DFT results

r2SCAN predicts that a neutral As vacancy (V(As)) in trigonal YbZn2As2 (space group No. 164) (30-atom cell, from the pure elements) (remark: doubtful) has a ΔE_f of 2.75 eV.
LDA gives a neutral As vacancy (site 2 of 4) in Ga5Al3As4Sb4 (space group Cm) (32-atom cell, from the pure elements) (remark: doubtful: it includes the strain energy of another functional's geometry) a ΔE_f of 3.16 eV.
r2SCAN gives a neutral Ni vacancy (V(Ni)) (next to 4 Co, 4 Mn and 4 Ni) in tetragonal Mn2Co3Ni3 (space group No. 99) (32-atom cell, from the pure elements) a ΔE_f of 1.88 eV.
TM predicts that neutral antisite Mg on the Zn sublattice (Mg(Zn)) (site 1 of 3) in monoclinic MgZn5O6 (space group No. 12) (36-atom cell, from the pure elements) (remark: doubtful: it includes the strain energy of another functional's geometry) has a ΔE_f of -2.92 eV.
rev-vdW-DF2 gives a neutral In vacancy (V(In)) (site 5 of 5) in trigonal In5GaAs3Sb3 (space group No. 156) (36-atom cell, from the pure elements) (remark: doubtful: it includes the strain energy of another functional's geometry) a ΔE_f of 1.55 eV.
PBEsol gives a neutral Ta vacancy (V(Ta)) (site 1 of 2) in orthorhombic Ta3NbW4 (space group No. 47) (32-atom cell, from the pure elements) a ΔE_f of 5.12 eV.
r2SCAN gives a neutral O interstitial (O(i)) in tetragonal Sc2MnPt9 (space group No. 123) (24-atom cell, from the pure elements) (remark: doubtful: it includes the strain energy of another functional's geometry) a ΔE_f of 1.13 eV.
r2SCAN+rVV10+SOC gives neutral antisite Mo on the Ir sublattice (Mo(Ir)) in hexagonal Mo2Ir3Rh3 (space group No. 187) (24-atom cell, from the pure elements) (remark: doubtful: it includes the strain energy of another functional's geometry) a ΔE_f of 0.25 eV.
r2SCAN+SOC gives a neutral Ti vacancy (V(Ti)) (site 2 of 2) in rhombohedral Ta2Ti3C5 (space group No. 166) (40-atom cell, from the pure elements) (remark: doubtful: it includes the strain energy of another functional's geometry) a ΔE_f of 7.69 eV.
HSE06 gives a neutral O vacancy (site 1 of 4) in RbLiCd3O4 (space group Cm) (27-atom cell, from the pure elements) (remark: doubtful: it includes the strain energy of another functional's geometry) a ΔE_f of 2.91 eV.
r2SCAN predicts that a neutral Cu vacancy (V(Cu)) (site 3 of 3) in monoclinic Cu3Zn (space group No. 12) (32-atom cell, Zn-rich) has a ΔE_f of 0.85 eV.
OFR2 predicts that a neutral Nb vacancy (V(Nb)) in rhombohedral Ta3Nb3Pt2 (space group No. 155) (32-atom cell, from the pure elements) (remark: doubtful: it includes the strain energy of another functional's geometry) has a ΔE_f of 2.45 eV.